formula & theory & remark & result \\
\hline
TaB(111)/Y2MoO6(100) & r2SCAN+rVV10 with HSE06 band edges & this method failed a lab check: a barrier's change between two metals on one substrate & n-type Schottky barrier 0.367 eV; p-type Schottky barrier 2.96 eV \\
In0.1875Ga0.8125N/Al0.375Ga0.625N on GaN(0001) & HSE06 + SOC & this method failed a lab check: barrier for holes & valence band discontinuity ΔEv (positive if higher in In0.1875Ga0.8125N) 0.550 eV \\
BP(110) on top of CsHgF3(110) & r2SCAN+rVV10 & - & work of separation (WoS) 1.70 J m-2; shortest distance across the interface 1.40 Å; dipole-induced potential shift at the interface -0.171 eV \\
MgTe2(110) on top of As2Te3(001) & r2SCAN+rVV10 & - & work of separation (WoS) 0.354 J m-2; shortest distance across the interface 2.83 Å; dipole-induced potential shift at the interface 0.359 eV \\